Simulation summary

Formula & System & Method & Remark & Result \\
\hline
S substituting for Al at the Σ7 (321)[-111] symmetric tilt grain boundary in CsCl-type RuAl & one solute atom per 1.00 nm² & r²SCAN & not checked against measurements & segregation energy from a substitutional site in bulk RuAl (negative if bound) (most stable site) -0.90 eV \\
Mn substituting for Ru at the metastable form of the coincidence interface of RuAl(110) with O-terminated α-quartz SiO2(0001) & substituting for Ru 0.7 Å from the interface plane, one solute atom per 1.26 nm², matched at 10:6 surface cells, rotated by 0°, SiO2 strained by 1.1% and -1% & r²SCAN & not checked against measurements; an idealized interface, with no sites tried inside the SiO2; the partner has distorted; the clean interface may be only metastable; the host has moments that may be an artifact; the interface was relaxed in a higher electronic state & segregation energy from a substitutional site in bulk RuAl (negative if bound) -0.88 eV \\